Simulation summary

Task: estimate the HSE06-D3//r2SCAN+rVV10 result for trimethyl(pyrrolidino)silane adsorbed on amorphous SiO2 with 2.1 OSiMe3 and 2.1 OH per nm² (associative (non-dissociative) adsorption at 0.69 nm⁻²) (remark: not checked against measurements; one small patch, and a learned potential made the glass; the surface is metastable, as it has a lower form).
Answer: adsorption energy (negative if bound) -0.77 eV

Q: What does r2SCAN+rVV10//rev-vdW-DF2 give for SiHCl3* on TiSi2(131) (C54 phase, Si/Ti termination, cell with a < b < c) (remark: the same calculation in rev-vdW-DF2 missed its lab check)?
A: The adsorption energy (negative if bound) is -1.00 eV and the formation energy (against HCl(g), SiH4(g) and H2(g)) is -3.54 eV.

Task: estimate the r2SCAN+rVV10 result for N2H4 adsorbed on bare monoclinic HfO2(-111) (coverage 0.76 per nm², intact).
Answer: adsorption energy (negative if bound) -2.09 eV

Q: What does vdW-DF2 give for HF on unpassivated, bare Ni(111) (associative (non-dissociative) adsorption at 1.20 nm⁻²) (remark: the same calculation in r2SCAN+rVV10 missed its lab check)?
A: The adsorption energy (negative if bound) is -0.15 eV.

Task: estimate the optB88-vdW//rev-vdW-DF2 result for IrI3 adsorbed on the Ir (111) facet (remark: the same calculation in rev-vdW-DF2 missed its lab check).
Answer: adsorption energy (negative if bound) -6.01 eV and formation energy (against Ir(s), HI(g) and H2(g)) -4.29 eV

Task: estimate the rev-vdW-DF2 result for AlHCl2 adsorbed on the W (110) facet (remark: this method missed its lab check).
Answer: adsorption energy (negative if bound) -2.97 eV and formation energy (against Al(s), HCl(g) and H2(g)) -4.64 eV

Task: estimate the ωB97M-V//r2SCAN+rVV10 result for SF6 adsorbed on 4H-SiC(0001), with one H on each top Si atom (coverage 1.02 per nm², intact) (remark: not checked against measurements).
Answer: adsorption energy (negative if bound) -0.19 eV

Q: What does r2SCAN+rVV10 give for MoCl5 on the bare Cu2O(111) surface (associative (non-dissociative) adsorption at 0.81 nm⁻²) (remark: not checked against measurements; partly dissociated, with a bond stretched by over 18%; the gap nearly closes, so it's sensitive to the cell and method; distant slab atoms move, so it may depend on the cell's size; the surface is metastable, as it has a lower form; at best metastable, as a reacted form is lower in r2SCAN+rVV10)?
A: The adsorption energy (negative if bound) is -4.77 eV.

Q: What does RPBE//rev-vdW-DF2 give for HCHO on Mo/N-terminated β-Mo2N(001) (remark: the same calculation in rev-vdW-DF2 missed its lab check)?
A: The adsorption energy (negative if bound) is -1.36 eV and the formation energy (against CH4(g), H2O(g) and H2(g)) is 1.00 eV.

Task: estimate the r2SCAN+rVV10 result for H2S adsorbed on chlorinated rutile TiO2(110) with 2.6 terminal and 2.6 bridging Cl per nm² (associative (non-dissociative) adsorption at 0.87 nm⁻²) (remark: not checked against measurements; depends on the slab's thickness).
Answer: adsorption energy (negative if bound) -0.92 eV

Task: estimate the rev-vdW-DF2 result for SiH4 on unpassivated, bare Cu(100) (associative (non-dissociative) adsorption at 0.99 nm⁻²) (remark: the same calculation in r2SCAN+rVV10 missed its lab check; at best metastable, as a reacted form is lower in r2SCAN+rVV10).
Answer: adsorption energy (negative if bound) -0.42 eV

Task: estimate the rev-vdW-DF2//r2SCAN+rVV10 result for SiH2Cl2 on AlN(0001), top Al atoms three-quarters NH2-terminated and one-quarter NH3-terminated (associative (non-dissociative) adsorption at 1.00 nm⁻²) (remark: not checked against measurements; the slab has an unscreened polarization field).
Answer: adsorption energy (negative if bound) -0.32 eV

Q: What does optB88-vdW//rev-vdW-DF2 give for PF3 adsorbed on Ni/Si-terminated NiSi(111) (remark: the same calculation in rev-vdW-DF2 missed its lab check)?
A: The adsorption energy (negative if bound) is -0.81 eV and the formation energy (against HF(g), PH3(g) and H2(g)) is -2.35 eV.

Q: What does r2SCAN+rVV10 give for PH3/O-terminated TiN(111), O filling the next N layer, one in three O bearing H (associative (non-dissociative) adsorption at 1.08 nm⁻²) (remark: not checked against measurements; an idealized termination)?
A: The adsorption energy (negative if bound) is -0.36 eV.

Task: estimate the RPBE//rev-vdW-DF2 result for HI adsorbed on Mo(111) (remark: the same calculation in rev-vdW-DF2 missed its lab check).
Answer: adsorption energy (negative if bound) -0.19 eV

Task: estimate the r2SCAN+rVV10//rev-vdW-DF2 result for SiI3N(C(CH3)(NCH(CH3)2))(CH(CH3)2) on the Co/Si-terminated CoSi2(110) surface (remark: the same calculation in rev-vdW-DF2 missed its lab check; a lower, chelated state may have been missed).
Answer: adsorption energy (negative if bound) -0.95 eV and formation energy (against CH4(g), NH3(g), SiH4(g), HI(g) and H2(g)) 3.97 eV